orthorhombic Zn₃Ge₃P₄F₄ [Imm2]; PBE; V/N: 19 Å3/atom